Computed values

AlB<sub>3</sub>SbAs<sub>3</sub> [Cm]
functional: optB86b-vdW
remark: doubtful: it includes the strain energy of another functional's geometry
ΔH<sub>mix</sub> relative to AlB<sub>3</sub>As<sub>4</sub> (Cm) and AlB<sub>3</sub>Sb<sub>4</sub> (Cm): 54.37 meV/atom